Simulation summary

When the (001) Au2Hf3N2 surface (space group Pmmn, orthorhombic) is calculated with DFT (r2SCAN) (remark: on (001), next to Au), the dissociative adsorption barrier of gas-phase H2O (r2SCAN) is 1.09 eV, the ΔE‡_diss(H2O*, r²SCAN) is 1.45 eV, the r2SCAN transition-state energy for H2O dissociation is 1.09 eV and the r2SCAN energy of H2O fragments coadsorbed on neighboring sites is 0.51 eV.
We ran DFT (r2SCAN) on the (100) surface of Ir6ZnGa2Al3 (space group Immm) (remark: on (100), with the saddle 0.01 eV below the gas) and found that its dissociative adsorption barrier of gas-phase H2O (r2SCAN) is 0.00 eV.
We ran DFT (r2SCAN) on the (110) Heusler Ni2LiGe surface (space group Fm-3m, cubic) (remark: on (110), O next to Li and Ni, H to Ni) and found that its dissociative adsorption barrier of gas-phase H2O (r2SCAN) is 0.06 eV, its ΔE‡_diss(H2O*, r²SCAN) is 0.69 eV, its r2SCAN transition-state energy for H2O dissociation is 0.06 eV and its r2SCAN energy of H2O fragments coadsorbed on neighboring sites is -0.59 eV.
We ran DFT (r2SCAN) on the (001) AgTi2C surface (space group Pmmn, orthorhombic) (remark: on (001), with the saddle 0.02 eV below the gas) and found that its dissociative adsorption barrier of gas-phase H2O (r2SCAN) is 0.00 eV.